Simulation summary

* Ag3 Pt1 [Cmmm, #65]: DFT (PBE) electronic density of states near the Fermi level (within about 0.2 eV) 0.308 states/eV per atom, mean Fermi speed 8.199 10⁵ m/s
* Al2InGaS6 [P-6m2]: MACE-MPA-0 (machine-learned potential) bulk modulus K 80 GPa
* Al2 La1 O6 Sc1 [Imm2, #44], +1% [001] uniaxial strain: DFT (PBE) strain energy E<sub>s</sub> 0.940 meV per atom, axial stress under uniaxial loading (tensile positive) 3.062 GPa
* BaMnO3 [R3m], +4.5% biaxial strain in the (0001) plane: optB88-vdW largest atomic spin magnetic moment 2.523 μ_B; vs lab value: unstrained BaMnO3 (hexagonal, P63/mmc): ordered moment = 3 μB (for Mn, 1.8 K)